First-principles data

Compound	Symmetry	Method	Result
Cr23C6-type Co$_{23}$B$_{6}$	-	PBEsol	plasma frequency of the majority-spin carriers 2.2 eV; majority-spin electronic density of states N_↑(E$_{F}$) 0.17 per eV per atom; majority-spin electron–phonon coupling constant λ 0.12; λ$_{tr}$ (majority spin) 0.12; plasma frequency of the minority-spin carriers 1.7 eV; density of states at the Fermi energy in the minority spin channel 0.78 per eV per atom
Nb$_{7}$BaO$_{9}$	P4/mmm, tetragonal	r²SCAN	plasma frequency along the a axis 3.5 eV; c-axis plasma frequency 1.5 eV
RhMgY	Pnma, orthorhombic	r²SCAN	unscreened plasma frequency 3.8 eV; v$_{F}$,rms 0.48 ×10⁶ m/s; total DOS at the Fermi level (both spins) 0.50 per eV per atom; λ$_{ep}$ 0.31; λ$_{tr}$ 0.31; λ$_{tr}$-weighted median phonon energy 13 meV
ordered Ta$_{0.5}$Nb$_{0.5}$Mn	P4/mmm, tetragonal	r²SCAN	unscreened plasma frequency 4.9 eV; v$_{F}$,rms 0.71 ×10⁶ m/s; total DOS at the Fermi level (both spins) 0.26 per eV per atom; λ$_{ep}$ 0.13; λ$_{tr}$ 0.12; λ$_{tr}$-weighted median phonon energy 29 meV
Au$_{2}$Y	I4/mmm, tetragonal	PBEsol + spin-orbit coupling	unscreened plasma frequency 4.7 eV; v$_{F}$,rms 0.69 ×10⁶ m/s; total DOS at the Fermi level (both spins) 0.36 per eV per atom; λ$_{ep}$ 0.22; λ$_{tr}$ 0.23; λ$_{tr}$-weighted median phonon energy 8.7 meV
Y3Ag2Al9	Immm	r²SCAN	plasma frequency along the a axis 3.6 eV; plasma frequency along the b axis 3.1 eV; c-axis plasma frequency 2.5 eV
Au$_{2}$Ca	Imma, orthorhombic	PBEsol + spin-orbit coupling	unscreened plasma frequency 5.1 eV; v$_{F}$,rms 0.81 ×10⁶ m/s; total DOS at the Fermi level (both spins) 0.33 per eV per atom; λ$_{ep}$ 0.27; λ$_{tr}$ 0.26; λ$_{tr}$-weighted median phonon energy 6.3 meV
Sc$_{8}$C$_{3}$N	R-3m, rhombohedral	r²SCAN	unscreened plasma frequency 2.3 eV; v$_{F}$,rms 0.30 ×10⁶ m/s; ħω_ln 33 meV; Allen–Dynes root-mean-square phonon frequency ω$_{2}$ 40 meV; λ⟨(ħω)²⟩ 220 meV²; phonon energy at which the cumulative electron-phonon coupling λ(ω) reaches half its total 30 meV
Sc$_{3}$SiS$_{2}$	Immm, orthorhombic	r²SCAN	unscreened plasma frequency 4.2 eV; v$_{F}$,rms 0.66 ×10⁶ m/s; ħω_ln 27 meV; Allen–Dynes root-mean-square phonon frequency ω$_{2}$ 30 meV; λ⟨(ħω)²⟩ 210 meV²; phonon energy at which the cumulative electron-phonon coupling λ(ω) reaches half its total 27 meV
La5B2N6	C2/m	r²SCAN	unscreened plasma frequency 1.9 eV; v$_{F}$,rms 0.49 ×10⁶ m/s; ħω_ln 29 meV; Allen–Dynes root-mean-square phonon frequency ω$_{2}$ 48 meV; λ⟨(ħω)²⟩ 540 meV²; phonon energy at which the cumulative electron-phonon coupling λ(ω) reaches half its total 29 meV
Ni2AlSi	P63/mmc	r²SCAN	unscreened plasma frequency 5.9 eV; v$_{F}$,rms 0.78 ×10⁶ m/s; ħω_ln 26 meV; Allen–Dynes root-mean-square phonon frequency ω$_{2}$ 31 meV; λ⟨(ħω)²⟩ 170 meV²; phonon energy at which the cumulative electron-phonon coupling λ(ω) reaches half its total 26 meV
HfVSi	P4/nmm	PBEsol + spin-orbit coupling	unscreened plasma frequency 3.6 eV; v$_{F}$,rms 0.43 ×10⁶ m/s; total DOS at the Fermi level (both spins) 0.42 per eV per atom; λ$_{ep}$ 0.22; λ$_{tr}$ 0.22; λ$_{tr}$-weighted median phonon energy 28 meV
BaRuP	P4/nmm	r²SCAN	plasma frequency along the a axis 2.7 eV; c-axis plasma frequency 1.7 eV
PtRhMg$_{4}$Si$_{2}$	P-6m2, hexagonal	r²SCAN	unscreened plasma frequency 4.8 eV; v$_{F}$,rms 0.96 ×10⁶ m/s; ħω_ln 22 meV; Allen–Dynes root-mean-square phonon frequency ω$_{2}$ 28 meV; λ⟨(ħω)²⟩ 140 meV²; phonon energy at which the cumulative electron-phonon coupling λ(ω) reaches half its total 21 meV
tetragonal CuMnAs	-	PBEsol	spin-resolved plasma frequency ω$_{p}$ (each spin) 1.9 eV; DOS at E$_{F}$ per spin channel 0.15 per eV per atom; electron–phonon coupling constant λ for each spin channel 0.24; λ$_{tr}$ (each spin) 0.24
B33 PtHf	Cmcm, orthorhombic	r²SCAN	plasma frequency along the a axis 4.9 eV; plasma frequency along the b axis 3.5 eV; c-axis plasma frequency 3.7 eV
AlPtNd	Pnma, orthorhombic	r²SCAN	plasma frequency along the a axis 3.4 eV; plasma frequency along the b axis 3.7 eV; c-axis plasma frequency 2.6 eV
Zr$_{3}$InN$_{2}$	P6$_{3}$/mmc, hexagonal	r²SCAN	unscreened plasma frequency 2.7 eV; v$_{F}$,rms 0.29 ×10⁶ m/s; total DOS at the Fermi level (both spins) 0.50 per eV per atom; λ$_{ep}$ 0.69; λ$_{tr}$ 0.71; λ$_{tr}$-weighted median phonon energy 22 meV
Bi$_{6}$Rh$_{7}$La$_{4}$	Im-3m, cubic	r²SCAN	unscreened plasma frequency 2.5 eV; v$_{F}$,rms 0.31 ×10⁶ m/s; ħω_ln 9.1 meV; Allen–Dynes root-mean-square phonon frequency ω$_{2}$ 11 meV; λ⟨(ħω)²⟩ 60 meV²; phonon energy at which the cumulative electron-phonon coupling λ(ω) reaches half its total 8.5 meV
Au$_{6}$Ca$_{2}$Ge$_{3}$	P-62m, hexagonal	PBEsol + spin-orbit coupling	unscreened plasma frequency 3.4 eV; v$_{F}$,rms 0.51 ×10⁶ m/s; total DOS at the Fermi level (both spins) 0.35 per eV per atom; λ$_{ep}$ 0.67; λ$_{tr}$ 0.66; λ$_{tr}$-weighted median phonon energy 5.7 meV
Al$_{3}$Cu$_{2}$PtZr$_{3}$	P-62m, hexagonal	r²SCAN	plasma frequency along the a axis 2.0 eV; c-axis plasma frequency 3.5 eV
Zn$_{4}$Ag$_{8}$Ca	I4/mmm, tetragonal	r²SCAN	unscreened plasma frequency 6.7 eV; v$_{F}$,rms 0.97 ×10⁶ m/s; total DOS at the Fermi level (both spins) 0.31 per eV per atom; λ$_{ep}$ 0.31; λ$_{tr}$ 0.31; λ$_{tr}$-weighted median phonon energy 11 meV
Ga$_{7}$Ni$_{2}$Y$_{3}$	Cmmm, orthorhombic	r²SCAN	plasma frequency along the a axis 4.9 eV; plasma frequency along the b axis 2.6 eV; c-axis plasma frequency 4.9 eV
SrPd5	P6/mmm	r²SCAN	plasma frequency along the a axis 4.3 eV; c-axis plasma frequency 5.4 eV
Bi$_{3}$Ba	Pm-3m, cubic	PBEsol + spin-orbit coupling	unscreened plasma frequency 4.6 eV; v$_{F}$,rms 0.67 ×10⁶ m/s; ħω_ln 4.4 meV; Allen–Dynes root-mean-square phonon frequency ω$_{2}$ 5.4 meV; λ⟨(ħω)²⟩ 40 meV²; phonon energy at which the cumulative electron-phonon coupling λ(ω) reaches half its total 4.1 meV
NiTa$_{4}$P	P4/mcc, tetragonal	PBEsol + spin-orbit coupling	unscreened plasma frequency 2.8 eV; v$_{F}$,rms 0.24 ×10⁶ m/s; total DOS at the Fermi level (both spins) 0.81 per eV per atom; λ$_{ep}$ 0.55; λ$_{tr}$ 0.57; λ$_{tr}$-weighted median phonon energy 15 meV
InLa$_{2}$Ge$_{2}$	P4/mbm, tetragonal	r²SCAN	unscreened plasma frequency 3.2 eV; v$_{F}$,rms 0.47 ×10⁶ m/s; ħω_ln 11 meV; Allen–Dynes root-mean-square phonon frequency ω$_{2}$ 13 meV; λ⟨(ħω)²⟩ 90 meV²; phonon energy at which the cumulative electron-phonon coupling λ(ω) reaches half its total 11 meV
NbTiP	Pnma, orthorhombic	r²SCAN	plasma frequency along the a axis 2.8 eV; plasma frequency along the b axis 2.6 eV; c-axis plasma frequency 2.9 eV
Ni$_{5}$Fe	Cmmm, orthorhombic	PBEsol	plasma frequency of the majority-spin carriers 5.2 eV; majority-spin electronic density of states N_↑(E$_{F}$) 0.16 per eV per atom; majority-spin electron–phonon coupling constant λ 0.057; λ$_{tr}$ (majority spin) 0.056; plasma frequency of the minority-spin carriers 2.7 eV; density of states at the Fermi energy in the minority spin channel 0.70 per eV per atom
Sc3P2	Pnma	r²SCAN	plasma frequency along the a axis 1.4 eV; plasma frequency along the b axis 2.8 eV; c-axis plasma frequency 1.4 eV
Ca2CuAl3	P63/mmc	r²SCAN	unscreened plasma frequency 3.6 eV; v$_{F}$,rms 0.55 ×10⁶ m/s; ħω_ln 22 meV; Allen–Dynes root-mean-square phonon frequency ω$_{2}$ 26 meV; λ⟨(ħω)²⟩ 170 meV²; phonon energy at which the cumulative electron-phonon coupling λ(ω) reaches half its total 25 meV
Ta$_{2}$Hf	P6$_{3}$/mmc, hexagonal	r²SCAN	unscreened plasma frequency 3.2 eV; v$_{F}$,rms 0.22 ×10⁶ m/s; ħω_ln 9.5 meV; Allen–Dynes root-mean-square phonon frequency ω$_{2}$ 11 meV; λ⟨(ħω)²⟩ 140 meV²; phonon energy at which the cumulative electron-phonon coupling λ(ω) reaches half its total 10 meV